[r2SCAN meta-GGA] Mg6SeTe5 in R3 (remark: without LO-TO splitting): top optical phonon = 279 cm-1
[GGA-PBEsol] Au2Ga2Sn intermetallic in P-3m1: bulk modulus = 79 GPa
[r2SCAN meta-GGA] Sc2Rh4ZnGa intermetallic in P4/mmm: phonon-limited resistivity at 300 K = 9.5 μΩ cm
[r2SCAN meta-GGA] HfTaWMo intermetallic in Pm: phonon-limited resistivity at 300 K = 20.1 μΩ cm
[SG4] W2NbTaBC in P1: energy of formation = -0.36 eV/atom
[r2SCAN meta-GGA] Cd4Pb2Se3STe2 in C2: mean electron mass = 0.34 m_e
[MACE-MPA-0 (machine-learned potential)] Mg2GeTe4 in I-42m: elastic constant C44 = 14.09 GPa, Poisson's ratio (Hill average) = 0.314, longitudinal speed of sound in a polycrystal = 2.846 km/s, transverse speed of sound in a polycrystal = 1.483 km/s, elastic Debye temperature = 149.7 K
[r2SCAN meta-GGA] copper titanium fluoride Cu2TiF6 in P-31m (remark: doubtful): mean electron mass = 4.02 m_e
[r2SCAN+rVV10] Ca2TeI2 in R-3m: hole mass (harmonic mean over directions) = 0.582 m_e
[GGA-PBEsol] HfV2Al3In in Fmm2: longitudinal speed of sound in a polycrystal = 5.914 km/s, transverse speed of sound in a polycrystal = 3.456 km/s, elastic Debye temperature = 451.1 K
[r2SCAN meta-GGA] iridium(IV) oxide (IrO2) in P4_2/mnm, uniaxial strain ε = -3% along [001]: mean transverse strain = 1.116 %
[PBEsol+DMFT] SrIrCoB2 in I-4m2: calculated band gap = 0.00 eV
[r2SCAN+D3(BJ)-ATM] cesium scandium sulfide CsScS2 in P6_3/mmc, under an applied pressure of 6 GPa: calculated smallest direct gap = 2.859 eV
[MS2] TiTaAl intermetallic in P6_3/mmc: density of states within about 0.2 eV of the Fermi level = 0.388 states/eV per atom
[GGA-PBEsol] Sc2InAl2N5 in R-3m: bulk modulus = 221 GPa
[HSE03] Ag2ZnGa intermetallic in I-4m2: density of states within about 0.2 eV of the Fermi level = 0.259 states/eV per atom, mean Fermi velocity = 9.816 10⁵ m/s
[SevenNet-l3i5 (machine-learned potential)] Cu2AuAgSr2Si4 in C222: energy of formation = -0.36 eV/atom
[r2SCAN+SOC] Y2C electride in R-3m, +3% shear strain between [11-20] and [1-100]: density of states within about 0.2 eV of the Fermi level = 0.764 states/eV per atom, mean Fermi velocity = 2.326 10⁵ m/s
[EAM (force field)] Ag5Al in P4/mmm, -0.75% uniaxial strain along [100]: lowest optical phonon at the zone centre (negative if imaginary) = 50.88 cm⁻¹
[GGA-PBEsol] La2ZnGa intermetallic in Pmm2 (remark: without LO-TO splitting): top optical phonon = 155 cm-1
[GGA-PBEsol] Ba3HfZrSnO9 in P3m1 (remark: without LO-TO splitting): top optical phonon = 786 cm-1
[GGA-PBEsol] PbK2STe in P2_1/m, +2.4% shear deformation between [100] and [010]: lowest optical phonon at the zone centre (negative if imaginary) = 35.29 cm⁻¹, mean electronic relative permittivity = 5.661, long-wavelength refractive index (mean over directions) = 2.379
[MACE-MPA-0 (machine-learned potential)] lanthanum copper telluride LaCuTe2 in Pmma: energy of formation = -0.91 eV/atom
[rVV10] platinum nickel oxide PtNiO4 in P2/m: lowest optical phonon at the zone centre (negative if imaginary) = 183.0 cm⁻¹
[WC] ordered Sc0.5Ga0.5N in R-3m: volume = 10.4 Å³/atom
[GGA-PBEsol] strontium platinum magnesium silicide SrPtMg2Si in I4mm: phonon-limited resistivity at 300 K = 14.1 μΩ cm
[PET-OMAD-S (machine-learned potential)] ordered Hg0.8Cd0.2Te in I-4m2: volume = 34.6 Å³/atom
[GGA-PBEsol] WCaSeO3 in P1: mean electronic relative permittivity = 5.500, long-wavelength refractive index (mean over directions) = 2.345
[r2SCAN meta-GGA] HfCuZn intermetallic in Immm: energy of formation = -0.19 eV/atom
[GGA-PBEsol] luzonite-type In0.25Ga0.75P: volume = 21.4 Å³/atom
[r2SCAN meta-GGA] strontium lanthanum hafnium oxide SrLa2HfO6 in R-3 (remark: doubtful: two programs disagree under PBEsol): lattice constant c = 14.62 Å
[GGA-PBEsol] chromium aluminum boride Cr2AlB2 in Cmmm: density of states within about 0.4 eV of the Fermi level = 0.559 states/eV per atom, highest zone-centre vibration of the computed cell = 890.2 cm⁻¹